Computed values

At the GGA-PBEsol level, RhAl (CsCl prototype), Σ3 (112)[11̄0] symmetric tilt grain boundary, Cu on Rh site (1 solute atom per 0.87 nm²) (remark: not checked against measurements) shows a minimum segregation energy over all sites, relative to a substitutional site in bulk RhAl (negative if bound) of -0.71 eV.